Computed values

According to DFT-r2SCAN, a Zn atom (neighbours O at 1.89, 1.92, 2.01 and 2.04 Å; nearest metal Zn at 3.01 Å; 2.33 Å from the defect) at interstitial H (charge +1; as a hydroxyl; nearest metals Zn at 2.3 Å, Zn at 2.4 Å, Ga at 2.5 Å, Zn at 2.5 Å and Zn at 2.5 Å) in a-GaZnO (Ga:Zn = 1:2) (remark: not checked against measurements; a learned potential made the glass; without the cell's charged background, about 0.2 eV higher per unit of positive charge; with the core hole its sign may differ) has a Zn 1s binding energy shift without final-state effects, relative to the Zn average in the defect-free film of 0.25 eV and a ΔEB(Zn 1s, initial state) with respect to the same site in the defect-free cell of 0.61 eV. At the DFT-r2SCAN level, a Zn atom (bonded to 4 O; 2.58 Å from the defect) at interstitial H (charge +1; as a hydroxyl; nearest metals Zn at 2.2 Å, Zn at 2.3 Å, Zn at 2.4 Å, Zn at 2.5 Å and Zn at 2.6 Å) in amorphous In-Zn oxide (In:Zn = 1:5) (remark: not checked against measurements; a learned potential made the glass; without the cell's charged background, about 0.2 eV higher per unit of positive charge; with the core hole its sign may differ) shows a Zn 1s binding energy shift without final-state effects, relative to the Zn average in the defect-free film of 0.32 eV and a ΔEB(Zn 1s, initial state) with respect to the same site in the defect-free cell of 0.13 eV.